* monoclinic HfO2 [P21/c], F on O's site, charge 0, spin 1/2, on the O site with 3 Hf at a mean 2.08 Å, about C1 symmetry, nucleus: Hf with 7 O at 2.05 to 2.24 Å, 3.38 Å from the atom with the most spin: HSE06 (remark: hardly checked against measurements for such a metal; the orbital term is left out, and may be large; the isotropic part lacks core polarization) ¹⁷⁷Hf HFC principal value Aii (lowest in magnitude) 17.3 MHz, principal component of A(¹⁷⁷Hf) with the second-largest magnitude 20.1 MHz, largest-magnitude principal value of the ¹⁷⁷Hf hyperfine tensor 20.3 MHz